First-principles data

According to r²SCAN with HSE06 band edges, interstitial Ni in wurtzite BeO (P63mc) (remark: a lower state may be missing; a further charge may be stable; the carriers may be the host's own; a charge may not be stable) has a highest stable charge of 3 e.
According to HISS, a-In-Ga-Zn-O (In:Ga:Zn = 1:4:1) containing an O_i defect (at a site where it rests at charge 0 as a peroxide ion, with O bonded to Ga at 1.84 Å, Zn at 2.04 Å, and O bonded to In at 2.22 Å, Ga at 2.28 Å, Fermi level at the conduction band minimum, against ½O2) (remark: a learned potential made the glass; not checked against measurements, and a related check on crystals missed; one site in one model; includes a lasting rearrangement of the glass) has a formation energy (charge 0) of 1.12 eV and a formation energy (charge -2) of -2.84 eV.